{"compound": "HgMoO4 (mercury(II) molybdate)", "space_group": "P2/c, No. 13", "method": "DFT (PBEsol)", "remark": "doubtful: two programs disagree under PBEsol", "reflectance at 589 nm [%]": 28.74}
{"compound": "Al4 Ge1 Ru6 Si1", "space_group": "C2/m, No. 12", "system": "under uniaxial strain of -0.5% in the [100] direction", "method": "DFT (PBEsol)", "reflectance at 589 nm [%]": 31.62, "refractive index at 589 nm": 2.737, "imaginary refractive index (589 nm)": 1.430, "refractive index at 193 nm": 2.853, "imaginary refractive index (193 nm)": 1.531}
{"compound": "Hf6Ga2Ge", "space_group": "P4/mmm", "method": "r2SCAN-L", "reflectance at 589 nm [%]": 57.41, "refractive index at 589 nm": 3.644, "imaginary refractive index (589 nm)": 3.558, "refractive index at 193 nm": 1.321, "imaginary refractive index (193 nm)": 2.132}
{"compound": "Mo1 S2 Se4 Sn2", "space_group": "P3m1, No. 156", "method": "rev-vdW-DF2", "reflectance at 589 nm [%]": 36.36, "refractive index at 589 nm": 3.654, "imaginary refractive index (589 nm)": 1.144, "refractive index at 193 nm": 1.662, "imaginary refractive index (193 nm)": 2.410}
{"compound": "CoPdSi", "space_group": "P4/nmm", "method": "DFT-LDA", "reflectance at 589 nm [%]": 47.45, "refractive index at 589 nm": 3.801, "imaginary refractive index (589 nm)": 2.426, "refractive index at 193 nm": 1.606, "imaginary refractive index (193 nm)": 1.858}
{"compound": "SnMoSe4", "space_group": "Cm", "system": "at 4 GPa", "method": "rev-vdW-DF2", "reflectance at 589 nm [%]": 46.69, "refractive index at 589 nm": 2.896, "imaginary refractive index (589 nm)": 2.559, "refractive index at 193 nm": 1.258, "imaginary refractive index (193 nm)": 2.273}
{"compound": "neodymium rhodium germanide NdRh6Ge4", "space_group": "P-6m2, No. 187", "system": "pressurized to 12 GPa", "method": "r2SCAN meta-GGA", "reflectance at 589 nm [%]": 52.80, "refractive index at 589 nm": 3.483, "imaginary refractive index (589 nm)": 3.069, "refractive index at 193 nm": 1.865, "imaginary refractive index (193 nm)": 1.917}
{"compound": "Ca2 Cu1 O8 Pb1 Si2", "space_group": "P-3m1, No. 164", "method": "r2SCAN meta-GGA", "reflectance at 589 nm [%]": 11.87, "refractive index at 589 nm": 2.036, "imaginary refractive index (589 nm)": 0.151, "refractive index at 193 nm": 2.421, "imaginary refractive index (193 nm)": 0.672}